## hexagonal iron monotelluride, (11-20) slab, film thickness 8.0 Å
rVV10 results
net spin moment: 0.8 μB per atom

## FeCo (Pm-3m, #221), (110) slab, film thickness 11.7 Å
DFT (LDA) results
net spin moment: 2.1 μB per atom

## NiClI (R3m, #160)
rev-vdW-DF2 results
net spin moment: 0.7 μB per atom

## Fe, (0001) film, about 10 Å thick, with Ru for the outermost Fe
DFT-PBE results
net spin moment: 0.0 μB per atom

## CuCo (P-3m1, #164)
RPBE results
net spin moment: 0.8 μB per atom

## TiCrFe2S4 (P2/m)
LAK results
remark: doubtful
net spin moment: 1.0 μB per atom

## NbVO4 (Cmmm, #65)
DFT-r2SCAN results
net spin moment: 0.3 μB per atom

## VO2, (100) film, about 11 Å thick
vdW-DF-C09 results
net spin moment: 0.3 μB per atom

## Mo2VGeSi5 (Cm, #8), (010) slab, film thickness 9.0 Å
DFT (LDA) results
net spin moment: 0.0 μB per atom

## PdNi (R-3m)
DFT-PBE results
net spin moment: 0.5 μB per atom

## NiCoV2SiGe (I2_12_12_1, #24)
BLYP results
net spin moment: 0.2 μB per atom

## O1-CoO2 (P-3m1), sheet, 3 layers
vdW-DF-cx results
net spin moment: 0.2 μB per atom

## NiPdFe (Imm2, #44)
WC results
net spin moment: 1.2 μB per atom

## Fe6LiGe4 (R-3m, #166), (0001) slab, film thickness 12.7 Å
DFT-PBEsol results
net spin moment: 0.9 μB per atom

## CoFe3 (Pmma, #51), (100) slab, film thickness 5.9 Å
DFT-PBEsol results
net spin moment: 2.4 μB per atom

## KFe2As2 (I4/mmm)
DFT-PBEsol results
net spin moment: 0.3 μB per atom

## CdCl2-type cobalt dichloride, ultrathin sheet, 4 monolayers
DFT-HSE06 results
net spin moment: 1.0 μB per atom

## cobalt metal (Fm-3m, #225)
RPBE results
net spin moment: 1.7 μB per atom
experimental value: saturation moment per atom 1.7 μB (close-packed cubic)

## Mn2NiAg (P4/mmm), (110) surface, 6.1 Å film
DFT-PBE results
net spin moment: 2.2 μB per atom

## FeNiB2 (Pmc21), (010) surface, 11.7 Å film
DFT-r2SCAN results
net spin moment: 0.4 μB per atom

## Co3Fe2Ru (P4/mmm, #123)
DFT-r2SCAN results
net spin moment: 2.1 μB per atom

## CoRh (R-3m, #166), (10-10) slab, film thickness 4.6 Å
DFT-r2SCAN results
net spin moment: 1.6 μB per atom

## VSSe (P63mc), sheet, 4 layers
PBE+D3(BJ) results
net spin moment: 0.3 μB per atom

## rock-salt MnO (Fm-3m), (001) surface, 11.1 Å film
DFT (LDA) results
remark: not the ground state
net spin moment: 2.4 μB per atom